Computed values

Q: What does r2SCAN meta-GGA give for neutral interstitial tin in CScSnZr in #187 (32-atom simulation cell)?
A: The DOS within ~0.4 eV of EF is 0.338 states/eV per atom.

Q: What does GAM give for a (001) slab of N3Y2Zr2 in #12 (11.1 Å thick film)?
A: The DOS within ~0.2 eV of EF is 0.645 states/eV per atom.

Q: What does DFT (PBEsol) give for NiAuSn2 in Pmmn (remark: without LO-TO splitting)?
A: The top zone-centre optical mode is 230 cm^-1.

Q: What does r2SCAN+rVV10 give for iron on the iridium site in Br5ClCs2Ir in #107 (1 out of 4)?
A: The DOS within ~0.4 eV of EF is 0.605 states/eV per atom, the spin polarisation in the vicinity of the Fermi level is -30.62 %, the total spin moment per cell is 8.458 μ_B and the largest local magnetic moment (spin contribution) is 3.901 μ_B.

Task: estimate the HSE06 hybrid DFT result for a (11-20) slab of CaGeZn in #194 (4.2 Å thick film).
Answer: electron affinity (EA) 3.04 eV

Q: What does SG4 give for Ga2MgPd5 in #69?
A: The DOS within ~0.4 eV of EF is 0.359 states/eV per atom.

Q: What does rev-vdW-DF2 give for AlNiSc in #157?
A: The DOS within ~0.4 eV of EF is 0.715 states/eV per atom.

Task: estimate the HSE06 hybrid DFT result for a (110) slab of Ag2Pt3 in #139 (3.9 Å thick film) (remark: doubtful: it includes the strain energy of another functional's geometry).
Answer: specific surface energy 1.59 J/m^2